With DFT-r2SCAN, we obtain for ordered Mg0.25Zn0.75S (P-4m2, #115) a lowest optical phonon frequency at Γ (imaginary shown as negative) of 73.67 cm^-1, an average κL at room temperature of 17.12 W m-1 K-1, a phonon thermal conductivity perpendicular to the c-axis at room temperature of 18.70 W m-1 K-1, a lattice thermal conductivity in the c direction at room temperature of 13.96 W m-1 K-1 and a Tr(κL)/3 at room temperature with zero isotopic mass variance of 17.89 W m-1 K-1.

With PET-OMat-S (machine-learned potential), we obtain for ScGaAlN3 (I4mm, #107) (-0.8% strain applied along the [001] axis) an atomic volume of 10 A^3/atom.